{"compound": "Ca₂(CN₂)I₂", "space_group": "No. 12", "method": "r2SCAN+rVV10", "closest C–N contact distance [Å]": 1.23, "closest Ca–N contact distance [Å]": 2.43, "closest Ca–I contact distance [Å]": 3.15}
{"compound": "Fe₃Rh₄Ir", "space_group": "No. 51", "method": "r2SCAN", "largest on-site spin moment (sphere-integrated) [μ_B]": 3.32, "min E(other magnetic orders) − min E(altermagnetic orders) [meV per magnetic atom]": -38}
{"compound": "LiBC2O4F2·2H2O", "space_group": "P21/c", "method": "r2SCAN+rVV10", "oxygen 2p occupation number per atom": 4.8, "occupied O 2p band centre relative to the VBM [eV]": -3.51, "fluorine 2p occupation number per atom": 5.5, "occupied F 2p band centre relative to the VBM [eV]": -4.06}
{"compound": "anapaite (Ca₂Fe(PO₄)₂·4H₂O)", "method": "r2SCAN+U shifted to the HSE06 gap", "long-wavelength refractive index": 1.64, "high-frequency dielectric constant": 2.68, "refractive index n (λ = 589 nm)": 1.65, "zero-frequency electronic birefringence Δn(0)": 0.035, "optical birefringence at 589 nm": 0.036, "Abbe number V_d": 67, "experiment": "refractive index 1.613 (anapaite, at 589 nm, single listed index)"}
{"compound": "TlAg2InTe4", "space_group": "I-4", "method": "r2SCAN+rVV10", "mean Tl Bader volume [Å^3]": 30.0, "mean Ag Bader volume [Å^3]": 25.6, "mean In Bader volume [Å^3]": 25.0, "mean Te Bader volume [Å^3]": 41.4}
{"compound": "PtPb₄", "space_group": "No. 125", "method": "r2SCAN", "density of states at the Fermi energy [per eV per atom]": 0.47}
{"compound": "Cu3VO4", "space_group": "I-42m", "method": "r2SCAN shifted to the HSE06 gap", "computed absorption onset relative to the band gap [eV]": 0.62, "absorption threshold for vertical transitions at α = 10 μm⁻¹ [eV]": 2.67, "589 nm absorption coefficient due to k-conserving transitions [per μm]": 0.45, "theoretical maximum power conversion efficiency of a 0.5 μm thick solar cell from direct absorption [%]": 13.6}
{"compound": "FeCuAl₂", "space_group": "No. 225", "method": "r2SCAN", "iron 3d occupation number per atom": 7.1, "mean energy of the filled iron 3d states measured from the Fermi level [eV]": -2.00, "copper 3d occupation number per atom": 9.7, "mean energy of the filled copper 3d states measured from the Fermi level [eV]": -4.38, "aluminum 3p occupation number per atom": 2.5, "mean energy of the filled aluminum 3p states measured from the Fermi level [eV]": -4.44}
{"compound": "FeRhNbO₆", "space_group": "No. 102", "method": "HSE06", "computed band gap [eV]": 1.4}
{"compound": "Nb₄Mo₂Sn₃C₃", "space_group": "No. 15", "method": "r2SCAN", "average Bader charge of Nb [e]": 1.31, "average Bader charge of Mo [e]": 0.80, "average Bader charge of Sn [e]": -0.53, "average Bader charge of C [e]": -1.75}
{"compound": "SrHfCl6", "space_group": "R-3", "method": "r2SCAN+rVV10 shifted to the HSE06 gap", "absorption threshold for vertical transitions at α = 1 μm⁻¹ [eV]": 5.61, "computed absorption onset relative to the band gap [eV]": 0.11, "absorption threshold for vertical transitions at α = 10 μm⁻¹ [eV]": 5.65, "589 nm absorption coefficient due to k-conserving transitions [per μm]": 0.00, "theoretical maximum power conversion efficiency of a 0.5 μm thick solar cell from direct absorption [%]": 0.0}
{"compound": "Ce₃Ni₂Si₈", "space_group": "No. 65", "method": "r2SCAN", "mean Ce Bader volume [Å^3]": 19.9, "mean Ni Bader volume [Å^3]": 14.6, "mean Si Bader volume [Å^3]": 17.2}